First-principles data

compound & space group & system & method & remark & electronic density of states near the Fermi level (within about 0.2 eV) [states/eV per atom] \\
\hline
HfIr3Sc2(110) surface & P4/mmm & 6.6 Å film & DFT (PBEsol) & doubtful & 0.668 \\